Simulation summary

We ran PBEsol ΔSCF on r2SCAN+rVV10 geometries on a Cl atom (bonded to B) of intact adsorbed BCl3 on amorphous HfO2 with 6.7 F per nm² (coverage 0.84 per nm²) (remark: not checked against measurements; one small patch, and a learned potential made the glass; the surface is metastable, as it has a lower form) and found that its E_B(Cl 2p3/2) − E_B(Cl 2p3/2, Cl bonded to B in BCl3 gas) is -2.31 eV.
When a Cl atom (bonded to Si; accepting an H bond from O; one of 2 alike) of intact adsorbed SiCl2 on (101) face of alpha-cristobalite SiO2 with 2.4 O-bound trimethylsilyl groups and 2.4 OH groups per square nanometre (coverage 0.61 per nm²) is calculated with r2SCAN ΔSCF on r2SCAN+rVV10 geometries (remark: not checked against measurements; one of several forms of this termination; at best metastable, as a reacted form is lower), the E_B(Cl 2p3/2) − E_B(Cl 2p3/2, Cl bonded to Si in SiCl2 gas) is -2.26 eV, the initial-state contribution to the Cl 2p3/2 core-level shift relative to Cl bonded to Si in gas-phase SiCl2 is -1.21 eV and the final-state component ΔE_final of the Cl 2p3/2 shift from Cl bonded to Si in SiCl2 gas is -1.05 eV.
When a Cl atom (bonded to Al, and to Zn of the surface; Cl-Al 2.38 Å, Cl-surface Zn 2.30 Å) of intact adsorbed AlCl3 on hydroxylated w-ZnO(0001) with a bridging OH coverage of 5.6 nm⁻² (coverage 0.92 per nm²) is calculated with r2SCAN ΔSCF on r2SCAN+rVV10 geometries (remark: not checked against measurements; the slab has an unscreened polarization field; partly dissociated, with a bond stretched by over 18%; at best metastable, as a reacted form is lower; a bond of the surface opens), the E_B(Cl 2p3/2) − E_B(Cl 2p3/2, Cl bonded to Al in AlCl3 gas) is -4.32 eV, the initial-state contribution to the Cl 2p3/2 core-level shift relative to Cl bonded to Al in gas-phase AlCl3 is -2.67 eV and the final-state component ΔE_final of the Cl 2p3/2 shift from Cl bonded to Al in AlCl3 gas is -1.65 eV.
We ran HSE06 ΔSCF on r2SCAN+rVV10 geometries on a Cl atom (bonded to Si, and to La of the surface) of intact adsorbed SiMe3Cl on unfunctionalized (0001) face of hexagonal La2O3 (coverage 0.83 per nm²) (remark: not checked against measurements; at best metastable, as a reacted form is lower; a little less sure, as it converged slowly) and found that its Cl 2p3/2 binding energy minus that of Cl bonded to Si in gaseous SiMe3Cl is -0.51 eV.
When a Cl atom (bonded to Ta; Cl-Ta 2.36 Å) of intact adsorbed TaCl5 on bare CoSi2(111), ending in a Si-Co-Si trilayer (coverage 0.91 per nm²) is calculated with RPBE ΔSCF on r2SCAN+rVV10 geometries (remark: not checked against measurements; at best metastable, as a reacted form is lower; a charge-transfer final state, so the main line may lie higher), the ΔE_B(Cl 2p3/2) + Φ(adsorbate-free surface), relative to the average over 5 Cl bonded to Ta in gaseous TaCl5 is -2.99 eV.
When a Cl atom (in Cl3Ti; bonded to Ti) of the adsorbed product of the step TiCl4 → TiCl3* + Cl* on clean AlN(10-10) (coverage 1.08 per nm²) is calculated with HSE06 ΔSCF on r2SCAN+rVV10 geometries (remark: not checked against measurements; the product may have lower forms), the E_B(Cl 2p3/2) − E_B(Cl 2p3/2, Cl bonded to Ti in TiCl4 gas) is -3.12 eV.
When a Cl atom (bonded to Ga of the surface) of reacted SiCl4 (split into Cl3Si (on Ga and N) and Cl (on Ga)) on bare GaN(10-10) (coverage 1.01 per nm²) is calculated with r2SCAN ΔSCF on r2SCAN+rVV10 geometries (remark: not checked against measurements; other products may be lower), the E_B(Cl 2p3/2) − E_B(Cl 2p3/2, Cl bonded to Si in SiCl4 gas) is -3.38 eV, the initial-state contribution to the Cl 2p3/2 core-level shift relative to Cl bonded to Si in gas-phase SiCl4 is -1.65 eV and the final-state component ΔE_final of the Cl 2p3/2 shift from Cl bonded to Si in SiCl4 gas is -1.73 eV.
When a Cl atom (in CH3ClSi; bonded to Si, and to Ru of the surface) of reacted SiMeCl3 (split into CH3ClSi (on O and Ru) and 2 × Cl (on Ru)) on Ru(0001) slab with an ordered (2×2) overlayer of O adatoms in threefold hcp positions (¼ monolayer) (coverage 0.99 per nm²) is calculated with r2SCAN ΔSCF on r2SCAN+rVV10 geometries (remark: not checked against measurements; other products may be lower), the core-level Cl 2p3/2 binding-energy shift (relative to Cl bonded to Si in gaseous SiMeCl3, after adding the adsorbate-free surface's work function) is -2.32 eV, the initial-state part of the Cl 2p3/2 shift (relative to Cl bonded to Si in gaseous SiMeCl3, after adding the adsorbate-free surface's work function) is 0.56 eV and the final-state (screening) part of the Cl 2p3/2 shift (relative to Cl bonded to Si in gaseous SiMeCl3, after adding the adsorbate-free surface's work function) is -2.88 eV.
We ran r2SCAN ΔSCF on r2SCAN+rVV10 geometries on a Cl atom (in Cl3Mo; bonded to Mo, and to Cu of the surface; one of 2 alike) of the adsorbed product of the step MoCl4* → MoCl3* + Cl* (earlier: MoCl5 dissociates at its bond to Cl) on clean Cu(111) (coverage 1.14 per nm²) (remark: not checked against measurements; the product may have lower forms) and found that its Cl 2p3/2 binding energy shift relative to Cl bonded to H in gas-phase HCl (work function of the adsorbate-free surface added) is -4.10 eV, its Cl 2p3/2 BE shift, initial-state part (adsorbate-free surface WF added, reference: Cl bonded to H in gas-phase HCl) is 0.13 eV and its Cl 2p3/2 BE shift due to final-state effects, referenced to Cl bound to H in HCl vapor (WF of the adsorbate-free surface added to the BE) is -4.23 eV.
When a Cl atom (in Cl4W; bonded to W, and to Pt of the surface) of the adsorbed product of the step WCl5 → WCl4* + Cl* on clean Pt(111) (coverage 0.94 per nm²) is calculated with RPBE ΔSCF on r2SCAN+rVV10 geometries (remark: not checked against measurements; the program warned about the relaxation's electronic state; the product may have lower forms), the Cl 2p3/2 binding energy shift relative to Cl bonded to H in gas-phase HCl (work function of the adsorbate-free surface added) is -3.98 eV.
We ran r2SCAN ΔSCF on r2SCAN+rVV10 geometries on a Cl atom (bonded to 2 Zr of the surface) of reacted SOCl2 (split into ClOS (on O and Zr) and Cl (on Zr)) on clean monoclinic ZrO2(-111) slab (coverage 0.75 per nm²) (remark: not checked against measurements; other products may be lower) and found that its E_B(Cl 2p3/2) − E_B(Cl 2p3/2, Cl bonded to S in SOCl2 gas) is -3.10 eV, its initial-state contribution to the Cl 2p3/2 core-level shift relative to Cl bonded to S in gas-phase SOCl2 is -1.65 eV and its final-state component ΔE_final of the Cl 2p3/2 shift from Cl bonded to S in SOCl2 gas is -1.45 eV.
When a Cl atom (bonded to Cl) of intact adsorbed Cl2 on clean In0.5Ga0.5As(110) (coverage 0.69 per nm²) is calculated with PBEsol ΔSCF on r2SCAN+rVV10 geometries (remark: not checked against measurements; the alloy is an ordered stand-in; at best metastable, as a reacted form is lower; less sure, as electrons probably drifted into a level that the hole pulls down), the Cl 2p3/2 core-electron binding energy shift (ΔCEBE) relative to Cl bound to Cl in an isolated Cl2 molecule is -6.49 eV.
When a Cl atom (bonded to Si; Cl-Si 2.13 Å) of intact adsorbed SiCl4 on dimerized Si(100) (2×1) fully covered by NH2/H pairs, one per dimer, with the NH2 groups in line along one side of the row (coverage 0.85 per nm²) is calculated with r2SCAN ΔSCF on r2SCAN+rVV10 geometries (remark: not checked against measurements), the E_B(Cl 2p3/2) − E_B(Cl 2p3/2, Cl bonded to Si in SiCl4 gas) is -3.56 eV, the initial-state contribution to the Cl 2p3/2 core-level shift relative to Cl bonded to Si in gas-phase SiCl4 is -2.14 eV and the final-state component ΔE_final of the Cl 2p3/2 shift from Cl bonded to Si in SiCl4 gas is -1.42 eV.
When a Cl atom (in Cl4Ta; bonded to Ta, and to W of the surface; one of 3 alike) of reacted TaCl5 (split into Cl4Ta (on W) and Cl (on W)) on clean W(110) (coverage 0.88 per nm²) is calculated with PBEsol ΔSCF on r2SCAN+rVV10 geometries (remark: not checked against measurements; other products may be lower), the ΔE_B(Cl 2p3/2) + Φ(adsorbate-free surface), relative to the average over 5 Cl bonded to Ta in gaseous TaCl5 is -2.03 eV.
When a Cl atom (bonded to Mo) of intact adsorbed MoOCl4 on bare cubic TaN(100), distorted (coverage 0.65 per nm²) is calculated with RPBE ΔSCF on r2SCAN+rVV10 geometries (remark: not checked against measurements; the thin slab distorts; the surface is metastable, as it has a lower form; partly dissociated, with a bond stretched by over 18%; the slab is probably too thin, so it may be 0.4 eV off; at best metastable, as a reacted form is lower), the Cl 2p3/2 binding energy shift relative to Cl bonded to Mo in gas-phase MoOCl4 (work function of the adsorbate-free surface added) is -5.28 eV.
We ran RPBE ΔSCF on r2SCAN+rVV10 geometries on a Cl atom (in ClSn; bonded to Sn) of reacted SnCl4 (split into ClSn (on Ir) and 3 × Cl (on Ir)) on Ir(111), with a quarter layer of O in fcc hollows (2×2) (coverage 0.98 per nm²) (remark: not checked against measurements; other products may be lower) and found that its Cl 2p3/2 binding energy shift relative to Cl bonded to Sn in gas-phase SnCl4 (work function of the adsorbate-free surface added) is -2.90 eV.
When a Cl atom (in Cl3W; bonded to W; accepting an H bond from O; one of 3 alike) of the adsorbed product of the step O-H* + O-WCl4* → (O)2WCl3* + HCl (earlier: WCl5 binds at O-H and loses Cl as HCl) on hydroxyl-terminated α-Al2O3(0001) at a bridging OH coverage of 15.3 nm⁻² (coverage 0.73 per nm²) is calculated with HSE06 ΔSCF on r2SCAN+rVV10 geometries (remark: not checked against measurements; the product may have lower forms; less sure, as electrons probably drifted into a level that the hole pulls down), the E_B(Cl 2p3/2) − E_B(Cl 2p3/2, Cl bonded to H in HCl gas) is -5.03 eV.
When a Cl atom (bonded to 3 Ta of the surface; one of 2 alike) of reacted SiH2Cl2 (split into SiH (on Ta), H (on Ta) and 2 × Cl (on Ta)) on clean Ta(110) (coverage 0.81 per nm²) is calculated with PBEsol ΔSCF on r2SCAN+rVV10 geometries (remark: not checked against measurements; other products may be lower), the Cl 2p3/2 binding energy shift relative to Cl bonded to Si in gas-phase SiH2Cl2 (work function of the adsorbate-free surface added) is -2.03 eV.
We ran HSE06 ΔSCF on r2SCAN+rVV10 geometries on a Cl atom (in ClMoO2; bonded to Mo) of the adsorbed product of the step S-H* + MoO2Cl2 → S-MoO2Cl* + HCl on Ge(100)-(2×1), with one SH and one H on each dimer, and every SH on the same side of the row (coverage 0.78 per nm²) (remark: not checked against measurements; the product may have lower forms; less sure, as electrons probably drifted into a level that the hole pulls down) and found that its E_B(Cl 2p3/2) − E_B(Cl 2p3/2, Cl bonded to Mo in MoO2Cl2 gas) is -2.33 eV.
We ran PBEsol ΔSCF on r2SCAN+rVV10 geometries on a Cl atom (in BCl2; bonded to B, and to Ti of the surface; one of 2 alike) of the adsorbed product of the step BCl3 → BCl2* + Cl* on clean TiN(100) (coverage 0.86 per nm²) (remark: not checked against measurements; the product may have lower forms) and found that its Cl 2p3/2 binding energy shift relative to Cl bonded to B in gas-phase BCl3 (work function of the adsorbate-free surface added) is -4.26 eV.
When a Cl atom (bonded to B; one of 3 alike) of gaseous boron trichloride (BCl3) (isolated molecule) is calculated with CCSD(T) with a fixed core hole on r2SCAN+rVV10 geometries, the E_B(Cl 2p3/2) − E_B(Cl 2p3/2, Cl bonded to H in HCl gas) is -0.43 eV.
We ran RPBE ΔSCF on r2SCAN+rVV10 geometries on a Cl atom (bonded to 3 Ag of the surface) of the adsorbed product of the step MoO2Cl2 → MoO2Cl* + Cl* on clean Ag(111) (coverage 0.87 per nm²) (remark: not checked against measurements; the product may have lower forms) and found that its Cl 2p3/2 binding energy shift relative to Cl bonded to Mo in gas-phase MoO2Cl2 (work function of the adsorbate-free surface added) is -4.50 eV.
When a Cl atom (bonded to Ti; accepting an H bond from O; one of 2 alike) of intact adsorbed TiCl4 on hydroxylated anatase TiO2(001), with 4.7 terminal OH per nm² (coverage 0.78 per nm²) is calculated with PBEsol ΔSCF on r2SCAN+rVV10 geometries (remark: not checked against measurements; the real surface's full reconstruction is left out; a bond of the surface opens), the E_B(Cl 2p3/2) − E_B(Cl 2p3/2, Cl bonded to Ti in TiCl4 gas) is -1.80 eV.
We ran r2SCAN ΔSCF on r2SCAN+rVV10 geometries on a Cl atom (bonded to Mo) of intact adsorbed MoO2Cl2 on bare (100) face of diamond, reconstructed 2×1 with symmetric dimers (coverage 0.99 per nm²) (remark: not checked against measurements; partly dissociated, with a bond stretched by over 18%) and found that its E_B(Cl 2p3/2) − E_B(Cl 2p3/2, Cl bonded to Mo in MoO2Cl2 gas) is -3.02 eV, its initial-state contribution to the Cl 2p3/2 core-level shift relative to Cl bonded to Mo in gas-phase MoO2Cl2 is -1.45 eV and its final-state component ΔE_final of the Cl 2p3/2 shift from Cl bonded to Mo in MoO2Cl2 gas is -1.57 eV.